Computed values

crystal & space group & system & functional & electronic dielectric constant supplied to AMSET \\
\hline
sulvanite-type Cu$_{3}$TaSe$_{4}$ & P$\bar{4}$3m, cubic & - & perturbation theory (r2SCAN) & 6.8 \\
soda niter (NaNO$_{3}$) & - & - & perturbation theory (r2SCAN) & 2.2 \\
γ-orthorhombic B & - & - & perturbation theory (r2SCAN) & 11.2 \\
tetragonal CuMgAuSiTe$_{4}$ & I$\bar{4}$, tetragonal & - & perturbation theory (r2SCAN) & 10.2 \\
rhombohedral HgZnS$_{2}$ & R3m, rhombohedral & - & perturbation theory (r2SCAN) & 7.1 \\
chalcopyrite AgInTe$_{2}$ & - & - & perturbation theory (r2SCAN) & 9.8 \\
orthorhombic Mg$_{4}$Te$_{3}$Se & Pmm2, orthorhombic & temperature: 600, bands: hse06, carriers: holes, doping: 19 & perturbation theory (r2SCAN) & 4.8 \\
cubic Zn$_{3}$BeTe$_{4}$ & P$\bar{4}$3m, cubic & - & perturbation theory (r2SCAN) & 7.6 \\
trigonal TlPt$_{2}$Se$_{3}$ & P$\bar{3}$m1, trigonal & - & perturbation theory (r2SCAN) & 19.5 \\
orthorhombic Li$_{2}$MgGeO$_{4}$ & Pmn2$_{1}$, orthorhombic & - & perturbation theory (r2SCAN) & 2.8 \\
trigonal BiGeTe$_{3}$ & P$\bar{3}$1m, trigonal & - & perturbation theory (r2SCAN) & 14.8 \\
chalcopyrite CuAlTe$_{2}$ & - & temperature: 900, bands: hse06, carriers: electrons, doping: 19 & perturbation theory (r2SCAN) & 8.6 \\
Cu2Al2TeSe3 & C2 & - & perturbation theory (r2SCAN) & 7.4 \\
trigonal AlSiP & P3m1, trigonal & temperature: 600, bands: hse06, carriers: electrons, doping: 19 & perturbation theory (r2SCAN) & 8.9 \\
KCuTe & P63/mmc & - & perturbation theory (r2SCAN) & 6.5 \\
monoclinic ZnBe$_{2}$Se$_{3}$ & Cc, monoclinic & - & perturbation theory (r2SCAN) & 5.9 \\
AgCd2AlS4 & Pmn21 & temperature: 600, bands: hse06, carriers: holes, doping: 19 & perturbation theory (r2SCAN) & 5.3 \\
orthorhombic BaIn$_{2}$Sb$_{4}$ & Pnma, orthorhombic & - & perturbation theory (r2SCAN) & 19.7 \\
Rb2SiAs2 & Ibam & - & perturbation theory (r2SCAN) & 5.5 \\
alpha-Ga$_{2}$O$_{3}$ & - & - & perturbation theory (r2SCAN) & 4.0 \\
CdZn2Te3 & Imm2 & temperature: 900, bands: hse06, carriers: holes, doping: 19 & perturbation theory (r2SCAN) & 7.8 \\
tetragonal BeAl$_{2}$SiN$_{4}$ & I$\bar{4}$2m, tetragonal & - & perturbation theory (r2SCAN) & 4.3 \\
orthorhombic ZnGeN2 & Pna21 & - & perturbation theory (r2SCAN) & 5.5 \\
trigonal ZrSnSe$_{4}$ & P$\bar{3}$m1, trigonal & temperature: 600, bands: hse06, carriers: electrons, doping: 19 & perturbation theory (r2SCAN) & 9.6 \\
Cd4Te3S & Pmm2 & - & perturbation theory (r2SCAN) & 7.1 \\
monoclinic ZrSnO$_{4}$ & P2/c, monoclinic & temperature: 900, bands: hse06, carriers: holes, doping: 19 & perturbation theory (r2SCAN) & 4.4 \\
tetragonal Cu$_{2}$BeSiTe$_{4}$ & I$\bar{4}$2m, tetragonal & - & perturbation theory (r2SCAN) & 10.8 \\
tetragonal ZnBeGe$_{2}$N$_{4}$ & I$\bar{4}$, tetragonal & - & perturbation theory (r2SCAN) & 5.3 \\
monoclinic Cu$_{2}$SiS$_{3}$ & - & - & perturbation theory (r2SCAN) & 7.9 \\
orthorhombic Ba$_{3}$TaAs$_{3}$O & Pnma, orthorhombic & - & perturbation theory (r2SCAN) & 6.7 \\
orthorhombic MgCdO$_{2}$ & Pna2$_{1}$, orthorhombic & temperature: 900, bands: hse06, carriers: electrons, doping: 19 & perturbation theory (r2SCAN) & 3.8 \\
pyrochlore Y2Hf2O7 & Fd-3m & - & perturbation theory (r2SCAN) & 4.2 \\